Simulation summary

Formula & Space group & Method & DOS at E$_F$ [per eV per atom] \\
\hline
Ti$_3$ZnN & Cmcm, no. 63 & DFT (r2SCAN) & 0.66 \\
YIrSi & P4/nmm, no. 129 & DFT (r2SCAN) & 0.38 \\
Ru$_2$GaAs & P4/mmm, no. 123 & DFT (r2SCAN) & 0.23 \\
Tl$_2$Ra$_3$O$_6$ & I4/mmm, no. 139 & DFT (r2SCAN) & 0.075 \\
Sr$_2$SnGe & Amm2, no. 38 & DFT (r2SCAN) & 0.32 \\
Ca$_7$In$_3$N$_2$ & Cmmm, no. 65 & DFT (r2SCAN) & 0.46 \\
RhPd$_{14}$Cu & Amm2, no. 38 & DFT (r2SCAN) & 1.10 \\
Ta$_2$PtGa$_3$ & P6$_3$/mmc, no. 194 & DFT (r2SCAN) & 0.30 \\
GdAg$_2$Zn$_3$ & P6/mmm, no. 191 & DFT (r2SCAN) & 0.44 \\
Pt$_2$AgZn$_2$ & P4/mbm, no. 127 & DFT (r2SCAN) & 0.25 \\
Zn8Al & I4/mmm & DFT (r2SCAN) & 0.28 \\
Pd$_2$Ag$_3$ & P2$_1$/m, no. 11 & DFT (r2SCAN) & 0.40 \\
Cu$_2$AuSn & Ama2, no. 40 & DFT (r2SCAN) & 0.26 \\
Cr$_3$RuRh$_4$ & I4/mmm, no. 139 & DFT (r2SCAN) & 0.75 \\
Mg$_2$Al & Cmcm, no. 63 & DFT (r2SCAN) & 0.41 \\
V4Ni15Cu & P4/mmm & DFT (r2SCAN) & 0.64 \\